First-principles data

| Compound | Case | Method | Remark | Defect–domain-wall binding energy (positive = attractive) [eV] | Absolute domain-to-domain energy difference of the defect [eV] |
|---|---|---|---|---|---|
| Zn in place of Ga at the 180° domain wall on (21-30) in wurtzite GaN | an IDB* with a kink every 2½ cells, whose step moves those kinks, charge -1, one defect per 87 Å² of wall | LDA on r2SCAN+rVV10 geometries | not checked against measurements; uncorrected for its images' field, which can attract the wall | 0.046 | 0.000 |
| Sc in place of Ti at the 180° domain wall on (100) in tetragonal BaTiO3 | with a and b clamped to SrTiO3, charge -1, defect at (0.5, 0.5, 0.5) of the non-polar parent's cell, one defect per 65 Å² of wall | HSE06 on r2SCAN+rVV10 geometries | not checked against measurements; uncorrected for its images' field, which can attract the wall | 0.032 | 0.001 |